Calculated properties

non-crystalline In30.6W4.5Ga2.2O62.7 | r2SCAN (remark: a learned potential made the glass) | low-frequency dielectric constant: 16.798
amorphous Al55B25Si20 oxide | r2SCAN (remark: a learned potential made the glass) | low-frequency dielectric constant: 5.845
non-crystalline Si37.3La2.8O22.2N37.7 | r2SCAN (remark: a learned potential made the glass) | low-frequency dielectric constant: 8.387
non-crystalline germanium-tellurium-selenium-sulfur (20 at.% Ge, 30 at.% Te, 25 at.% Se and 25 at.% S) | r2SCAN+rVV10 (remark: a learned potential made the glass) | ε_s: 13.3
non-crystalline germanium-arsenic-selenium (10 at.% Ge, 15 at.% As and 75 at.% Se) | r2SCAN (remark: a learned potential made the glass) | low-frequency dielectric constant: 9.063
non-crystalline Ga32.6Si3.5In3.1O60.7 | r2SCAN (remark: a learned potential made the glass) | low-frequency dielectric constant: 10.769
amorphous Zn46Ga32Sn22 oxide | r2SCAN (remark: a learned potential made the glass) | low-frequency dielectric constant: 14.277
non-crystalline In29Sn6.5Hf2.7O61.8 | r2SCAN (remark: a learned potential made the glass) | low-frequency dielectric constant: 16.353